DFT results

We ran LDA on the MgPtCuIn(110) surface (space group F-43m) (9.0 Å slab) and found that its calculated band gap is 0.00 eV.